formula, case, theory, remark, bond dissociation energy at 0 K [eV]
the gas-phase dissociation MoHF2 → MoHF + F, -, B2GP-PLYP-D3(BJ)//ωB97X-D3(BJ), not checked against measurements, 5.37
gas-phase dissociation Si(nPr)F2 → Si(nPr)F + F, -, PBE0-D3(BJ)//ωB97X-D3(BJ), not checked against measurements, 5.22
gas-phase MoO2Br2 fragmenting into MoOBr2 and atomic oxygen, -, PBE0-D3(BJ)//ωB97X-D3(BJ), not checked against measurements, 5.83
the gas-phase dissociation TiH2 → TiH + H, -, r2SCAN-D4//ωB97X-D3(BJ), not checked against measurements, 2.59
gas-phase dissociation SnMe2(OH)2 → SnMe2(OH) + OH, -, CCSD(T)//ωB97X-D3(BJ), not checked against measurements, 4.15
gas-phase CFCl3 fragmenting into CFCl2 and atomic chlorine, -, r2SCAN-D4//ωB97X-D3(BJ), not checked against measurements, 3.03
gas-phase dissociation SnH3(OSiMe3) → SnH2(OSiMe3) + H, -, r2SCAN-D4//ωB97X-D3(BJ), not checked against measurements, 3.01
gas-phase dissociation Ti(NHMe)4 → Ti(NHMe)3 + NHMe, -, B2GP-PLYP-D3(BJ)//ωB97X-D3(BJ), not checked against measurements, 3.65
the gas-phase dissociation SiMe2(OiPr) → SiMe(OiPr) + CH3, -, B2GP-PLYP-D3(BJ)//ωB97X-D3(BJ), not checked against measurements, 2.17
gas-phase dissociation Pd(allyl)(OH) → Pd(allyl) + OH, -, ωB97M-V//ωB97X-D3(BJ), "not checked against measurements; unsure, as CCSD(T) disagrees", 3.23
bond breaking in a free ScF molecule to give neutral Sc and F atoms, -, r2SCAN-D4//ωB97X-D3(BJ), not checked against measurements, 6.53
gas-phase dissociation SnMe3(GeH3) → SnMe2(GeH3) + CH3, -, PBE0-D3(BJ)//ωB97X-D3(BJ), not checked against measurements, 2.81
the gas-phase dissociation StBu → tBu + S, parent molecule: tert-butanethiyl radical, ωB97M-V//ωB97X-D3(BJ), not checked against measurements, 2.98
gas-phase TaCl4(OSiH3) fragmentation yielding TaCl4 and SiH3O, -, B2GP-PLYP-D3(BJ)//ωB97X-D3(BJ), not checked against measurements, 4.95
the gas-phase dissociation GeHFCl2 → GeFCl2 + H, -, PBE0-D3(BJ)//ωB97X-D3(BJ), not checked against measurements, 3.25
gas-phase dissociation Sn(NHMe)4 → Sn(NHMe)3 + NHMe, -, B2GP-PLYP-D3(BJ)//ωB97X-D3(BJ), not checked against measurements, 2.70